Calculated properties

Within r2SCAN, V_N defect in the interface region of Al₂O₃ on Al₀.₂₅Ga₀.₇₅N(0001) (in the Al₀.₂₅Ga₀.₇₅N, 1.5 Å away from interface 1 with Al₂O₃, gallium face (0001)) (remark: one site in one model; the defect moves or rebonds away from this site; includes a wider rearrangement of the stack; a lower state of another sort isn't counted; an unsure charge correction; the same calculation in HSE06 missed its lab check) is found to have a defect transition level (+3/+1) above EV of Al₀.₂₅Ga₀.₇₅N of 1.36 eV.
Within HSE06, interstitial O near the interface of SiO₂ with Al₀.₂₅Ga₀.₇₅N of either polarity (0.4 Å into the amorphous SiO2 from interface 2, the N face, (000-1), of Al0.25Ga0.75N against SiO2, bonded to 1 N + 1 Si at charge +1, bonded to 1 Al + 1 Ga + 1 Si at charge -2) (remark: one site in one model; a metastable level; this method missed its lab check) is found to have a defect transition level (0/-1) above EV of Al₀.₂₅Ga₀.₇₅N of 3.60 eV, a thermodynamic transition level (0/-1), energy below the conduction band edge of Al₀.₂₅Ga₀.₇₅N of 0.12 eV, a trap energy ET − EV for the 0/-1 transition, with respect to the a-SiO₂ valence band of 4.47 eV and a trap level (0/-1) below EC of a-SiO₂ of 3.01 eV.
Within HSE06, the Se-substituted N dangling bond (two Ga and one Al back-bond) near the interface of Si₃N₄ grown on the polar faces of Al₀.₂₅Ga₀.₇₅N (in the Al₀.₂₅Ga₀.₇₅N, 1.1 Å away from interface 2 with Si₃N₄, nitrogen face (000-1)) (remark: one site in one model; one charge is only metastable; includes a wider rearrangement of the stack; the carrier is trapped on other atoms nearby; this method missed its lab check) is found to have a defect transition level (0/-1) above EV of Al₀.₂₅Ga₀.₇₅N of 4.49 eV and a defect transition level (0/-2) above EV of Al₀.₂₅Ga₀.₇₅N of 4.05 eV.